Computed values

Task: estimate the r2SCAN result for ScTaC2 (Pmmn).
Answer: density of states within about 0.4 eV of the Fermi level 0.134 states/eV per atom

Task: estimate the r2SCAN+D3(BJ)-ATM result for the (0001) surface of Mg3YSc3 (P63/m) (7.8 Å film).
Answer: computed band gap 0.00 eV

Task: estimate the PBEsol result for ZrNbSn (I4/mmm).
Answer: density of states within about 0.4 eV of the Fermi level 0.580 states/eV per atom

Q: What does r2SCAN-L give for PuCoC2 (Amm2)?
A: The density of states within about 0.2 eV of the Fermi level is 0.882 states/eV per atom, the mean Fermi velocity is 1.220 10⁵ m/s, the spin polarisation near the Fermi level is 74.87 % and the largest spin moment on one atom is 4.750 μB.